A surface Si atom (bonded to 3 Si, and to N of the adsorbate; 1.9 Å below the adsorbate-free surface's top heavy atom) beside reacted tBuNH2 (bonded to the surface, from which Cl came loose) on Si(100)-(2×1), with one Cl on each dimer atom (coverage 0.85 per nm²) was studied in HSE06 ΔSCF on r2SCAN+rVV10 geometries (remark: other products may be lower), where its EB(Si 2p3/2) (adsorbate-free surface E_vac = 0, calibrated to one experimental line) equals 106.19 eV and its binding energy offset of the silicon 2p3/2 photoemission peak from the substrate's own peak equals 1.12 eV. A surface Si atom (bonded to 3 Ge, and to O of the adsorbate; 3.2 Å below the adsorbate-free surface's top heavy atom) beside reacted O2 (split into 2 × O (on Si)) on Si0.5Ge0.5(100)-(2×1), with one Cl on each dimer atom (coverage 0.82 per nm²) was studied in PBEsol ΔSCF on r2SCAN+rVV10 geometries (remark: one random arrangement of the alloy; other products may be lower), where its EB(Si 2p3/2) (adsorbate-free surface E_vac = 0, calibrated to one experimental line) equals 105.98 eV and its binding energy offset of the silicon 2p3/2 photoemission peak from the substrate's own peak equals 0.62 eV. A Si atom (bonded to 2 H and 2 N, and to O of the surface) of intact adsorbed SiH2(NEt2)2 on pristine monoclinic ZrO2(-111) (coverage 0.75 per nm²) was studied in PBEsol ΔSCF on r2SCAN+rVV10 geometries (remark: its lab check passed, but had no case like this), where its EB(Si 2p3/2) (adsorbate-free surface E_vac = 0, calibrated to one experimental line) equals 105.92 eV. Within r2SCAN ΔSCF on r2SCAN+rVV10 geometries, a Si atom (bonded to 2 H and 2 Cl) of intact adsorbed SiH2Cl2 on bare (10-10) β-Si3N4 (coverage 0.76 per nm²) (remark: its lab check passed, but had no case like this; at best metastable, as a reacted form is lower) is found to have an EB(Si 2p3/2) (adsorbate-free surface E_vac = 0, calibrated to one experimental line) of 108.43 eV, a binding energy offset of the silicon 2p3/2 photoemission peak from the substrate's own peak of 1.04 eV, an initial-state Si 2p3/2 chemical shift referenced to the substrate signal of 0.89 eV and a Si 2p3/2 core-level shift from the substrate line (final-state part only) of 0.15 eV. Within PBEsol ΔSCF on r2SCAN+rVV10 geometries, a surface Si atom (bonded to 4 Ni, and to F of the adsorbate; 0.1 Å below the adsorbate-free surface's top heavy atom) beside intact adsorbed TaF5 on bare NiSi(010), in the setting Pnma, whose b is the shortest axis (coverage 0.89 per nm²) (remark: its lab check passed, but had no case like this; the thin slab distorts; the surface is metastable, as it has a lower form; partly dissociated, with a bond stretched by over 18%; at best metastable, as a reacted form is lower) is found to have a Si 2p3/2 BE (vs. EF, one-point calibration to experiment) of 100.68 eV and a binding energy offset of the silicon 2p3/2 photoemission peak from the substrate's own peak of 0.91 eV. Within r2SCAN ΔSCF on r2SCAN+rVV10 geometries, a Si atom (bonded to 2 H and 2 I) of intact adsorbed SiH2I2 on amorphous Al2O3 with 7.2 F atoms/nm² (coverage 0.90 per nm²) (remark: its lab check passed, but had no case like this; one small patch, and a learned potential made the glass; the surface is metastable, as it has a lower form) is found to have an EB(Si 2p3/2) (adsorbate-free surface E_vac = 0, calibrated to one experimental line) of 108.11 eV. A Si atom (bonded to 4 O, and to W of the surface) of intact adsorbed Si(OEt)4 on bare W(110) slab (coverage 0.88 per nm²) was studied in PBEsol ΔSCF on r2SCAN+rVV10 geometries (remark: its lab check passed, but had no case like this; partly dissociated, with a bond stretched by over 18%; at best metastable, as a reacted form is lower), where its Si 2p3/2 BE (vs. EF, one-point calibration to experiment) equals 101.60 eV. Within HSE06 ΔSCF on r2SCAN+rVV10 geometries, a surface Si atom (bonded to 4 O, and to N of the adsorbate; 1.5 Å below the adsorbate-free surface's top heavy atom) beside intact adsorbed SiH2(NEt2)2 on dried amorphous SiO2, with strained, exposed Si and 1.4 free OH per nm² (coverage 0.69 per nm²) (remark: its lab check passed, but had no case like this; one small patch, and a learned potential made the glass; the surface is metastable, as it has a lower form; at best metastable, as a reacted form is lower) is found to have an EB(Si 2p3/2) (adsorbate-free surface E_vac = 0, calibrated to one experimental line) of 109.10 eV and a binding energy offset of the silicon 2p3/2 photoemission peak from the substrate's own peak of 0.25 eV. A Si atom (bonded to H and N, and to 3 Ru of the surface) of intact adsorbed SiH3(NEt2) on H-covered Ru(0001) (θ = 1 ML, fcc sites) (coverage 0.99 per nm²) was studied in PBEsol ΔSCF on r2SCAN+rVV10 geometries (remark: its lab check passed, but had no case like this), where its Si 2p3/2 BE (vs. EF, one-point calibration to experiment) equals 100.39 eV. A surface Si atom (bonded to 3 Co and Si, and to Co of the adsorbate; 0.1 Å above the adsorbate-free surface's top heavy atom) beside intact adsorbed Co2(CO)8 on pristine CoSi2(111) terminated by a complete Si–Co–Si triple layer (coverage 0.91 per nm²) was studied in r2SCAN ΔSCF on r2SCAN+rVV10 geometries (remark: its lab check passed, but had no case like this; at best metastable, as a reacted form is lower), where its Si 2p3/2 BE (vs. EF, one-point calibration to experiment) equals 99.21 eV, its binding energy offset of the silicon 2p3/2 photoemission peak from the substrate's own peak equals -0.18 eV, its initial-state Si 2p3/2 chemical shift referenced to the substrate signal equals -0.04 eV and its Si 2p3/2 core-level shift from the substrate line (final-state part only) equals -0.14 eV. Within HSE06 ΔSCF on r2SCAN+rVV10 geometries, a Si atom (in Cl4Si2; bonded to 2 Cl and Si, and to O of the surface; Si-Cl 2.05 to 2.09 Å, Si-Si 2.36 Å, Si-surface O 1.64 Å) of reacted Si2Cl6 (split into Cl4Si2 (on O) and 2 × Cl (on Ga)) on bare (010) β-Ga2O3 (coverage 0.73 per nm²) (remark: its lab check passed, but had no case like this; the surface is metastable, as it has a lower form; other products may be lower) is found to have an EB(Si 2p3/2) (adsorbate-free surface E_vac = 0, calibrated to one experimental line) of 107.84 eV. Within HSE06 ΔSCF on r2SCAN+rVV10 geometries, a Si atom (in C3H9Si; bonded to 3 C, and to F of the surface) of reacted SiMe3Cl (split into C3H9FSi (with F from the slab, with no bond to the surface) and Cl (on Zn)) on fluorinated wurtzite ZnO(0001), with 5.6 bridging F per nm² (coverage 0.92 per nm²) (remark: its lab check passed, but had no case like this; the slab has an unscreened polarization field; the slab's own field lowers the top's lines by roughly 0.2 eV against the substrate's; other products may be lower) is found to have an EB(Si 2p3/2) (adsorbate-free surface E_vac = 0, calibrated to one experimental line) of 107.16 eV. Within r2SCAN ΔSCF on r2SCAN+rVV10 geometries, a Si atom (in SiH; bonded to H, and to 3 Pt of the surface; one of 2 alike) of reacted Si2H6 (split into 2 × SiH (on Pt) and 4 × H (on Pt)) on bare Pt(111) slab (coverage 0.94 per nm²) (remark: its lab check passed, but had no case like this; other products may be lower) is found to have a Si 2p3/2 BE (vs. EF, one-point calibration to experiment) of 99.69 eV.